Compound & Space group & Case & Theory & Result \\
\hline
MoPtSi & I4mm & on the lattice of MoGeSi & DFT-PBEsol & electronic density of states near the Fermi level (within about 0.2 eV) 0.846 states/eV per atom; mean carrier speed at the Fermi energy 3.968 10⁵ m/s \\
monoclinic Ir2PtNiAl4 & Pm & - & DFT-PBEsol & electronic density of states near the Fermi level (within about 0.2 eV) 0.453 states/eV per atom \\
monoclinic AgCu4Al5 & C2/m & - & PBE+D3(BJ) & electronic density of states near the Fermi level (within about 0.2 eV) 0.210 states/eV per atom \\
tetragonal NbWO4 & I-4m2 & - & vdW-DF-C09 & electronic density of states near the Fermi level (within about 0.2 eV) 0.233 states/eV per atom \\